Calculations on interstitial Cl diffusion in WN in Pm$\bar{3}$m (Cl replacing N at rest, the N atom kicked out, gas reference HCl and H$_{2}$ at 1 bar each, dilute, no compounds formed) with RPBE + harmonic transition-state theory on rescaled r²SCAN geometries and vibrations (remark: not checked against measurements; the lowest interstitial has a host atom off its site, which may take a high barrier to reach; in the undisturbed crystal it would dissolve less, bind to vacancies much more strongly and perhaps move faster; one saddle of the network is mostly a move of host atoms, with an assumed prefactor; a lower path may have been missed) yield a log₁₀[Φ/(atoms m⁻¹ s⁻¹)] at 100 °C of -113.5, a log₁₀[Φ/(atoms m⁻¹ s⁻¹)] at 400 °C of -55.6 and a log₁₀[Φ/(atoms m⁻¹ s⁻¹)] at 800 °C of -28.7.